Task: estimate the r²SCAN+rVV10 result for the reaction Si-CH3 + CH3OH → Si-OCH3 + CH4 of one molecule with one Si-CH3 bond in Si27C18O45H54 supercell representing low-k OSG (SiCOH) with 2 terminal methyls per 3 Si (product geometry after breaking one typical 1.83 Å bond that joined the target Si (neighbors: 3 O, 1 C) to the leaving C (neighbors: 3 H, 1 Si, angles to this bond 109°, 111° and 112°)) (remark: the glass is a bond-switching model).
Answer: Bader charge of the attacked Si 3.26 e and Bader charge of the molecule's O -1.39 e

Q: What does HISS give for H interstitial in low-density amorphous InGaZnO4 (4.75 g/cm³) (number of atoms: 168, sample index: 5) (remark: a learned potential made the glass; not checked against measurements)?
A: The transition level below conduction band (+1/-1, between each charge's most stable site, counting only the hydride at -1) is -0.13 eV and the transition level below conduction band (+1/-1, between each charge's most stable site) is -0.07 eV.

Q: What does HSE06-D3//r²SCAN+rVV10 give for SiH3(NMe2) adsorbed on amorphous SiO2 with 4.1 Si-CH3 per nm² (coverage 0.69 per nm², intact) (remark: not checked against measurements; one small patch, and a learned potential made the glass)?
A: The adsorption energy (negative if bound) is -0.63 eV.

Task: estimate the DFT (PBEsol) result for a vacancy on Ge's site in rutile GeO2 [P42/mnm] (charge -4) (remark: a lower structure may have been missed; this charge state may not be the stable one).
Answer: distance from the vacant site to O (the 6 nearest O) 1.99 Å